Simulation summary

compound & case & theory & remark & result \\
\hline
amorphous InGaZnO4 of low density (5.53 g/cm³) & In atom (bonded to 5 O; 3.28 Å from the defect) at an O vacancy holding one H (charge -1; as H on metal; the missing O was bonded to 2 In and 1 Zn; nearest metals Zn at 1.7 Å, In at 1.7 Å, In at 2.3 Å, Zn at 3.2 Å and In at 3.3 Å) & LAK on r²SCAN geometries & such values missed their lab check, which had only other elements; a learned potential made the glass; metals trap two of the electrons, and in HSE06 such forms are almost never as stable as charge +1 & ¹¹⁵In quadrupole coupling C_Q (eQV_zz/h) -398 MHz \\
the gas-phase dissociation GeHF2Cl → GeF2Cl + H & - & PBE0-D3(BJ)//ωB97X-D3(BJ) & not checked against measurements & 0 K bond dissociation energy 3.35 eV \\
N3≡Ga• dangling bond near the Al$_2$O$_3$/Al$_{0.25}$Ga$_{0.75}$N(0001) interface & 0.9 Å into the Al0.25Ga0.75N from interface 1, the Ga face, (0001), of Al0.25Ga0.75N against Al2O3, total charge 0, reaction: Ga• + HCl → Ga-Cl + H & r²SCAN+rVV10 + transition-state theory with a kT/h prefactor & one path at one site in one model; the released atom ends up bonded, not free; not checked against measurements & log10(k$_{rev}$/s⁻¹) with zero-point energy correction at 125 °C 4.1; log10(k$_{rev}$/s⁻¹) with zero-point energy correction at 400 °C 7.9 \\
amorphous In-Ga-Zn oxide (In:Ga:Zn = 1:2:1) & Ga atom (bonded to 4 O at 1.82 to 1.94 Å), defect-free, quenched sample 3 & r²SCAN & such values missed their lab check; a learned potential made the glass & ⁷¹Ga quadrupole coupling C_Q (eQV_zz/h) 20.1 MHz; asymmetry parameter η of the electric field gradient tensor 0.37 \\